Computed values

HfZr<sub>2</sub>N [Cmc2<sub>1</sub>, orthorhombic]
functional: GGA-PBEsol
Debye temperature Θ<sub>D</sub> from the average sound velocity: 370.1 K

Ti5In [Amm2]
functional: GGA-PBEsol
Debye temperature Θ<sub>D</sub> from the average sound velocity: 285.9 K

Ba<sub>4</sub>AuAg<sub>2</sub> [C2/m, monoclinic]
functional: GGA-PBEsol
Debye temperature Θ<sub>D</sub> from the average sound velocity: 129.2 K

PdAu2In3Sn [P-1]
functional: PET-OMAD-S (machine-learned potential)
Debye temperature Θ<sub>D</sub> from the average sound velocity: 157.1 K

MnPd5 [C2/m]
functional: PET-OMat-S (machine-learned potential)
remark: not the ground state
Debye temperature Θ<sub>D</sub> from the average sound velocity: 285.8 K

Pd<sub>8</sub>Si<sub>2</sub>P [C2/m, monoclinic]
functional: GGA-PBEsol
Debye temperature Θ<sub>D</sub> from the average sound velocity: 282.2 K

Ru<sub>3</sub>Cu<sub>2</sub>Al<sub>5</sub> [P2/m, monoclinic]
functional: PET-OMat-S (machine-learned potential)
Debye temperature Θ<sub>D</sub> from the average sound velocity: 500.8 K

In<sub>5</sub>P<sub>3</sub>Sb<sub>2</sub> [C2, monoclinic]
functional: PET-OMAD-S (machine-learned potential)
Debye temperature Θ<sub>D</sub> from the average sound velocity: 235.0 K

Ba<sub>3</sub>SiGe<sub>2</sub>O<sub>9</sub> [R-3m, rhombohedral]
functional: r²SCAN
Debye temperature Θ<sub>D</sub> from the average sound velocity: 504.6 K

FeTi<sub>2</sub>Si<sub>2</sub> [C2/m, monoclinic]
functional: GGA-PBEsol
Debye temperature Θ<sub>D</sub> from the average sound velocity: 609.0 K

Sr<sub>3</sub>LiIn<sub>2</sub> [P2/m, monoclinic]
functional: GGA-PBEsol
Debye temperature Θ<sub>D</sub> from the average sound velocity: 201.0 K

TiNbCoSi<sub>2</sub> [C2/m, monoclinic]
functional: PET-OMat-S (machine-learned potential)
Debye temperature Θ<sub>D</sub> from the average sound velocity: 550.1 K

Ta<sub>4</sub>Pt<sub>4</sub>AlIn<sub>3</sub> [P-43m, cubic]
functional: HSE06
Debye temperature Θ<sub>D</sub> from the average sound velocity: 306.2 K

ScInSi<sub>2</sub>O<sub>7</sub> [Imma, orthorhombic]
functional: r²SCAN
Debye temperature Θ<sub>D</sub> from the average sound velocity: 792.4 K

V<sub>6</sub>CrRu<sub>5</sub> [Immm, orthorhombic]
functional: r²SCAN
Debye temperature Θ<sub>D</sub> from the average sound velocity: 492.4 K

Ti5WRu6 [Immm]
functional: GGA-PBEsol
Debye temperature Θ<sub>D</sub> from the average sound velocity: 453.4 K

PtCoAl<sub>3</sub> [P2<sub>1</sub>/m, monoclinic]
functional: PET-OMat-S (machine-learned potential)
Debye temperature Θ<sub>D</sub> from the average sound velocity: 408.4 K

WRuCuNi [Pmmm, orthorhombic]
functional: HSEsol
Debye temperature Θ<sub>D</sub> from the average sound velocity: 384.7 K

Rb<sub>3</sub>TiCl<sub>6</sub> [R-3, rhombohedral]
functional: GGA-PBEsol
Debye temperature Θ<sub>D</sub> from the average sound velocity: 129.1 K

Y<sub>3</sub>GaAl<sub>3</sub>N<sub>7</sub> [Cm, monoclinic]
functional: PET-MAD-S 1.6 (machine-learned potential)
Debye temperature Θ<sub>D</sub> from the average sound velocity: 443.1 K

MgZrZnSn [P-1, triclinic]
functional: GGA-PBEsol
Debye temperature Θ<sub>D</sub> from the average sound velocity: 366.5 K

ScAuIn [P-6m2, hexagonal]
functional: GGA-PBEsol
Debye temperature Θ<sub>D</sub> from the average sound velocity: 247.7 K

LaAl [Cmcm, orthorhombic]
functional: GGA-PBEsol
Debye temperature Θ<sub>D</sub> from the average sound velocity: 286.6 K

K2Cd2SSe2 [C2/m]
functional: SevenNet-l3i5 (machine-learned potential)
Debye temperature Θ<sub>D</sub> from the average sound velocity: 156.4 K

CaCr<sub>2</sub>B<sub>6</sub> [Immm, orthorhombic]
functional: r²SCAN
Debye temperature Θ<sub>D</sub> from the average sound velocity: 998.2 K

Sn<sub>2</sub>GeSi<sub>4</sub>C<sub>3</sub> [Cm, monoclinic]
functional: PET-MAD-S 1.6 (machine-learned potential)
Debye temperature Θ<sub>D</sub> from the average sound velocity: 495.8 K

Ti<sub>4</sub>Mo<sub>3</sub> [Cm, monoclinic]
functional: GGA-PBEsol
Debye temperature Θ<sub>D</sub> from the average sound velocity: 365.3 K

NaLuPo2 [R-3m]
functional: GGA-PBEsol
Debye temperature Θ<sub>D</sub> from the average sound velocity: 157.1 K

Sr<sub>5</sub>CaZn<sub>6</sub> [Cmmm, orthorhombic]
functional: GGA-PBEsol
Debye temperature Θ<sub>D</sub> from the average sound velocity: 234.9 K

Pr<sub>2</sub>Ag<sub>2</sub>O<sub>5</sub> [C2/m, monoclinic]
functional: SevenNet-0 (machine-learned potential)
Debye temperature Θ<sub>D</sub> from the average sound velocity: 282.9 K

Sr<sub>3</sub>Al<sub>2</sub>Sn<sub>4</sub> [C2/m, monoclinic]
functional: GGA-PBEsol
Debye temperature Θ<sub>D</sub> from the average sound velocity: 231.6 K

Mg<sub>6</sub>STe<sub>5</sub> [C2/m, monoclinic]
functional: N12
Debye temperature Θ<sub>D</sub> from the average sound velocity: 312.1 K